Computed values

[r²SCAN+rVV10] nonpolar layered hexagonal Al₀.₇₅Sc₀.₂₅N with its layers held flat and calcium substituting for 2.08% of the cations and oxygen for 2.08% of the anions, cell and ions relaxed to zero stress, single Al₃₅Sc₁₂CaN₄₇O SQS cell (remark: not checked against measurements): energy relative to the wurtzite phase = 120.8 meV per formula unit